DFT results

BaS2 in Cmcm, (001) surface, 12.0 Å film | DFT (PBEsol) | mean distance to the nearest neighbour 2.452 Å | distance between the film's outermost nuclei 9.010 Å | shortest distance between two atoms 2.126 Å